First-principles data

Within HSE06 (partly with r2SCAN force constants) + T-matrix and Boltzmann transport, Ti<sub>B</sub> in cubic BAs (F-43m) (neutral, 1 unpaired electron, Ti relaxed off the site, like an interstitial beside a vacancy, 1e20 defects/cm³) (remark: the same calculation in r2SCAN missed its lab check; leaves out scattering by the defect's spin or reorientation; rough, as its electronic state depends on the k-points) is found to have a reduction of the lattice thermal conductivity at 300 K of 95 % and an added thermal resistivity at 300 K of 11 m K/kW.
Interstitial P in wurtzite AlN (P63mc) (charge -1, no free-carrier scattering, 1e20 defects/cm³, averaged over directions) was studied in HSE06 (partly with r2SCAN force constants) + T-matrix and Boltzmann transport (remark: the same calculation in r2SCAN missed its lab check on dopants that give free carriers; the defect's scattering is probably a little low), where its reduction of the lattice thermal conductivity at 300 K equals 73 % and its added thermal resistivity at 300 K equals 8.1 m K/kW.
Within HSE06 (partly with r2SCAN force constants) + T-matrix and Boltzmann transport, Fe<sub>Al</sub> in sapphire (Al<sub>2</sub>O<sub>3</sub>) (neutral, 5 unpaired electrons, 1e20 defects/cm³, averaged over directions) (remark: the same calculation in r2SCAN missed its lab check; leaves out scattering by the defect's spin or reorientation) is found to have a reduction of the lattice thermal conductivity at 300 K of 11 % and an added thermal resistivity at 300 K of 3.3 m K/kW.
Ge<sub>Ga</sub> in GaN (charge +1, no free-carrier scattering, 1e20 defects/cm³, averaged over directions) was studied in PBEsol (partly with r2SCAN force constants) + T-matrix and Boltzmann transport (remark: the same calculation in r2SCAN missed its lab check on dopants that give free carriers; the defect's scattering is probably a little low), where its reduction of the lattice thermal conductivity at 300 K equals 10 % and its added thermal resistivity at 300 K equals 0.52 m K/kW.
Au on C's site in C (Fd-3m) (neutral, 3 unpaired electrons, 1e20 defects/cm³) was studied in PBEsol (partly with r2SCAN force constants) + T-matrix and Boltzmann transport (remark: the same calculation in r2SCAN missed its lab check; leaves out scattering by the defect's spin or reorientation; from a small supercell, whose images affect the defect strongly), where its reduction of the lattice thermal conductivity at 300 K equals 80 % and its added thermal resistivity at 300 K equals 1.8 m K/kW.
Within HSE06 (partly with r2SCAN force constants) + T-matrix and Boltzmann transport, Sn<sub>Ga</sub> in alpha-Ga<sub>2</sub>O<sub>3</sub> (R-3c) (charge +1, no free-carrier scattering, 1e20 defects/cm³, averaged over directions) (remark: the same calculation in r2SCAN missed its lab check on dopants that give free carriers; the defect's scattering is probably a little low) is found to have a reduction of the lattice thermal conductivity at 300 K of 3.5 % and an added thermal resistivity at 300 K of 2.5 m K/kW.
Within HSE06 (partly with r2SCAN force constants) + T-matrix and Boltzmann transport, Cu<sub>Al</sub> in B3 AlP (charge -2, no free-carrier scattering, 1e20 defects/cm³) (remark: the same calculation in r2SCAN missed its lab check on dopants that give free carriers; the defect's scattering is probably a little low) is found to have a reduction of the lattice thermal conductivity at 300 K of 53 % and an added thermal resistivity at 300 K of 11 m K/kW.
In<sub>Al</sub> in AlAs (neutral, 1e20 defects/cm³) was studied in HSE06 (partly with r2SCAN force constants) + T-matrix and Boltzmann transport (remark: the same calculation in r2SCAN missed its lab check), where its reduction of the lattice thermal conductivity at 300 K equals 60 % and its added thermal resistivity at 300 K equals 15 m K/kW.